{"formula": "Ti3CrN4", "sg": "Pmmm", "case": "neutral Ti vacancy defect (site 2 of 2), simulation box of 32 atoms", "xc": "PBEsol+DMFT", "largest local d moment surviving at long times in the paramagnet [μB]": 2.358, "maximum equal-time d-shell moment [μB]": 2.726}
{"formula": "Fe11Ni2Co2Pt", "sg": "P4/mmm", "case": "middle pair", "xc": "PBEsol+DMFT", "largest local d moment surviving at long times in the paramagnet [μB]": 2.216, "maximum equal-time d-shell moment [μB]": 2.566}
{"formula": "D03 Fe3Ga", "case": "Ge atom occupying a Fe lattice site (next to 8 Fe), 4.17% Ge doping", "xc": "PBEsol+DMFT", "largest local d moment surviving at long times in the paramagnet [μB]": 2.272, "maximum equal-time d-shell moment [μB]": 2.573}
{"formula": "NiC2N2SeS", "sg": "Cm", "xc": "PBEsol+DMFT", "largest local d moment surviving at long times in the paramagnet [μB]": 1.749, "maximum equal-time d-shell moment [μB]": 1.835}
{"formula": "TiRh2Co", "sg": "C2/m", "xc": "PBEsol+DMFT", "largest local d moment surviving at long times in the paramagnet [μB]": 0.489, "maximum equal-time d-shell moment [μB]": 1.573, "quasiparticle mass renormalization": 1.478}
{"formula": "YHfCo4", "sg": "F-43m", "case": "La atom occupying an Y lattice site, on 1 of 4 sublattice sites", "xc": "PBEsol+DMFT", "largest local d moment surviving at long times in the paramagnet [μB]": 0.330, "maximum equal-time d-shell moment [μB]": 1.503}
{"formula": "FeB-type titanium monosilicide", "xc": "PBEsol+DMFT", "largest local d moment surviving at long times in the paramagnet [μB]": 0.089, "maximum equal-time d-shell moment [μB]": 1.638, "quasiparticle mass renormalization": 1.138}
{"formula": "La2CrAl3", "sg": "P63/mmc", "case": "Mo atom occupying a Cr lattice site, on 1 of 6 sublattice sites", "xc": "PBEsol+DMFT", "largest local d moment surviving at long times in the paramagnet [μB]": 4.059, "maximum equal-time d-shell moment [μB]": 4.194}
{"formula": "RhNi7", "sg": "Fm-3m", "xc": "PBEsol+DMFT", "largest local d moment surviving at long times in the paramagnet [μB]": 0.402, "maximum equal-time d-shell moment [μB]": 1.229}
{"formula": "Fe2Ga2S5", "sg": "P63/mmc", "xc": "PBEsol+DMFT", "remark": "not the ground state", "largest local d moment surviving at long times in the paramagnet [μB]": 3.291, "maximum equal-time d-shell moment [μB]": 3.375}
{"formula": "CoCrP2", "sg": "P21/m", "xc": "PBEsol+DMFT", "largest local d moment surviving at long times in the paramagnet [μB]": 0.332, "maximum equal-time d-shell moment [μB]": 1.901, "quasiparticle mass renormalization": 1.331}
{"formula": "FeRh4ZnIn2", "sg": "P4/mmm", "xc": "PBEsol+DMFT", "largest local d moment surviving at long times in the paramagnet [μB]": 3.030, "maximum equal-time d-shell moment [μB]": 3.146}
{"formula": "FePt2Ni6(1 0 0) surface", "sg": "C2/m", "case": "7.7 Å thin film", "xc": "PBEsol+DMFT", "largest local d moment surviving at long times in the paramagnet [μB]": 2.678, "maximum equal-time d-shell moment [μB]": 2.854}
{"formula": "rhombohedral BiAlO3", "case": "vanadium atom occupying an Al lattice site, 7.14% V doping", "xc": "PBEsol+DMFT", "largest local d moment surviving at long times in the paramagnet [μB]": 1.945, "maximum equal-time d-shell moment [μB]": 2.140}
{"formula": "WCo4Al", "sg": "P-3m1", "case": "Mn substituting for Co (site 2 of 3), 1 in 24", "xc": "PBEsol+DMFT", "largest local d moment surviving at long times in the paramagnet [μB]": 0.665, "maximum equal-time d-shell moment [μB]": 2.093}
{"formula": "MnCoZn2", "sg": "P4mm", "case": "neutral Zn-on-Mn antisite, 32-atom cell", "xc": "PBEsol+DMFT", "largest local d moment surviving at long times in the paramagnet [μB]": 3.044, "maximum equal-time d-shell moment [μB]": 3.312}
{"formula": "CrRu3", "sg": "Pmmn", "xc": "PBEsol+DMFT", "largest local d moment surviving at long times in the paramagnet [μB]": 0.393, "maximum equal-time d-shell moment [μB]": 2.115, "quasiparticle mass renormalization": 1.264}
{"formula": "ordered PtSe1.8Te0.2", "sg": "P1", "case": "Fe atom occupying a Pt lattice site (site 5 of 5), on 1 of 10 sublattice sites", "xc": "PBEsol+DMFT", "largest local d moment surviving at long times in the paramagnet [μB]": 1.069, "maximum equal-time d-shell moment [μB]": 1.829}
{"formula": "FeCo4Si3", "sg": "Cmmm", "xc": "PBEsol+DMFT", "largest local d moment surviving at long times in the paramagnet [μB]": 1.260, "maximum equal-time d-shell moment [μB]": 1.988, "quasiparticle mass renormalization": 2.357}
{"formula": "MnHgSe2(11-20) surface", "sg": "R-3m", "case": "10.0 Å thin film", "xc": "PBEsol+DMFT", "largest local d moment surviving at long times in the paramagnet [μB]": 3.596, "maximum equal-time d-shell moment [μB]": 3.768}
{"formula": "CrZn3Ir5", "sg": "Imm2", "xc": "PBEsol+DMFT", "largest local d moment surviving at long times in the paramagnet [μB]": 1.338, "maximum equal-time d-shell moment [μB]": 2.456, "quasiparticle mass renormalization": 1.644}
{"formula": "NbCr3C4", "sg": "Pm-3m", "xc": "PBEsol+DMFT", "largest local d moment surviving at long times in the paramagnet [μB]": 0.835, "maximum equal-time d-shell moment [μB]": 2.069, "quasiparticle mass renormalization": 1.907}
{"formula": "manganese(II) orthogermanate", "case": "(010)-oriented film, thickness of about 14 Å, with substitution of the outermost Mn by Co", "xc": "PBEsol+DMFT", "largest local d moment surviving at long times in the paramagnet [μB]": 4.829, "maximum equal-time d-shell moment [μB]": 4.846}
{"formula": "ZrNiCuAl", "sg": "P-3m1", "xc": "PBEsol+DMFT", "largest local d moment surviving at long times in the paramagnet [μB]": 0.059, "maximum equal-time d-shell moment [μB]": 1.022}